Calculated properties

DFT-PBE predicts that GaAlN2 [R3m] has a lowest optical phonon at the zone centre (negative if imaginary) of 177.6 cm⁻¹.

AM05 predicts that Hf2Ag [I4/mmm] has a lowest optical phonon at the zone centre (negative if imaginary) of 113.5 cm⁻¹.

DFT-PBE gives Al2ScLuO6 [P2_1/c] a lowest optical phonon at the zone centre (negative if imaginary) of -105.4 cm⁻¹.

MACE-MPA-0 (machine-learned potential) gives IrTiO4 [Cmmm] (uniaxial [001] strain of -2%) a lowest optical phonon at the zone centre (negative if imaginary) of -154.2 cm⁻¹.

DFT-PBE predicts that SnGeO4 [P-421m] has a lowest optical phonon at the zone centre (negative if imaginary) of 122.6 cm⁻¹.

MACE-MPA-0 (machine-learned potential) predicts that Zr2SrPbO6 [I-42m] has a lowest optical phonon at the zone centre (negative if imaginary) of -91.69 cm⁻¹.

DFT-PBE predicts that Al3As2Bi [P3m1] (at the lattice parameters of Al3As2Sb) has a lowest optical phonon at the zone centre (negative if imaginary) of 39.52 cm⁻¹.

DFT-PBE predicts that Sn2AgPt [P-3m1] has a lowest optical phonon at the zone centre (negative if imaginary) of 67.39 cm⁻¹.

r2SCAN+D3(BJ) gives w-AlN a lowest optical phonon at the zone centre (negative if imaginary) of 249.6 cm⁻¹, a mean electronic relative permittivity of 4.186, a long-wavelength refractive index (mean over directions) of 2.046 and a birefringence (extraordinary less ordinary index) of 0.046. When it is measured, the electronic permittivity is 4.6 and the refractive index is 2.15 (at 413.3 nm).

PET-OMat-S (machine-learned potential) gives Al2Ga [P-3m1] (biaxial ε_∥ = -2.4%, (0001) plane) a lowest optical phonon at the zone centre (negative if imaginary) of 58.00 cm⁻¹.

DFT (r2SCAN) gives Sn3Si5 [P-43m] (+2.4% uniaxial strain along [111]) a lowest optical phonon at the zone centre (negative if imaginary) of 75.91 cm⁻¹.

optB88-vdW predicts that MoWS4 [P-6m2] (at the lattice parameters of WMoSe4) has a lowest optical phonon at the zone centre (negative if imaginary) of 16.78 cm⁻¹.

DFT-PBE predicts that ZnPbSe2 [I4/mcm] has a lowest optical phonon at the zone centre (negative if imaginary) of -36.92 cm⁻¹.

CHGNet 0.3.0 (machine-learned potential) predicts that B2 AlRu (ε_biax = +2% in the (111) plane, all other strains zero) has a lowest optical phonon at the zone centre (negative if imaginary) of 116.2 cm⁻¹.

DFT-PBEsol predicts that MoTiN2 [Pmm2] has a lowest optical phonon at the zone centre (negative if imaginary) of 259.2 cm⁻¹.

DFT-PBEsol predicts that Ti2PbBaO6 [P4mm] (at the lattice parameters of SrPbTi2O6) has a lowest optical phonon at the zone centre (negative if imaginary) of 24.12 cm⁻¹, a mean electronic relative permittivity of 7.101 and a long-wavelength refractive index (mean over directions) of 2.665.

DFT-PBEsol predicts that NaSb [P4/mmm] (on the lattice of NaPb) has a lowest optical phonon at the zone centre (negative if imaginary) of 94.73 cm⁻¹.

AM05 predicts that KMgScN2 [P-4m2] (+2.4% uniaxial strain along [001]) has a lowest optical phonon at the zone centre (negative if imaginary) of 52.32 cm⁻¹.

PET-OMat-S (machine-learned potential) gives hcp Zn [P6_3/mmc] (uniaxial [0001] strain of +2%) a lowest optical phonon at the zone centre (negative if imaginary) of 61.07 cm⁻¹.

CHGNet 0.3.0 (machine-learned potential) predicts that YB6 [Pm-3m] has a lowest optical phonon at the zone centre (negative if imaginary) of -146.4 cm⁻¹.

PET-OMAD-S (machine-learned potential) gives Si5C4Ge [R3m] a lowest optical phonon at the zone centre (negative if imaginary) of 24.39 cm⁻¹.

PBE+D3(BJ) predicts that 1T-PtSe2 [P-3m1] (2 GPa) has a lowest optical phonon at the zone centre (negative if imaginary) of 161.0 cm⁻¹.

Stillinger-Weber (force field) gives ZnCdSeTe [Pmm2] (biaxial ε_∥ = -1.6%, (100) plane) a lowest optical phonon at the zone centre (negative if imaginary) of 96.11 cm⁻¹.

PBE+D3(BJ) predicts that Ga2SeS [P6_3mc] has a lowest optical phonon at the zone centre (negative if imaginary) of 20.15 cm⁻¹.